With GLLB-SC, we obtain for Ga₃P₂As in P3m1 (+1.5% shear deformation between [112̄0] and [0001]) a reciprocal of the direction-averaged inverse hole effective mass of 0.204 m_0.